Computed values

mixed H/F-terminated Ge(111), made from the one-H-per-top-Ge-atom surface by replacing 0.8 H per nm² with F, 1.25 nm² slab cell by r²SCAN+rVV10 (remark: from a provisional projection) => mean ICOHP per F-Ge bond, added F with 1 Ge neighbors -6.56 eV, mean fluorine–germanium bond order (ICOBI) for added fluorine bound to 1 Ge 0.64